Simulation summary

Calculations on rhombohedral SnSc3Na3O8 (R-3m, rhombohedral) with r2SCAN shifted to the HSE06 gap yield a refractive index at 589 nm (across c) of 1.90 and a refractive index at 589 nm (along c) of 1.76.
With r2SCAN shifted to the HSE06 gap, we obtain for orthorhombic PuCa2O6 (Pnnm, orthorhombic) a refractive index at 589 nm (along a) of 2.07, a refractive index at 589 nm (along b) of 2.20 and a refractive index at 589 nm (along c) of 2.20.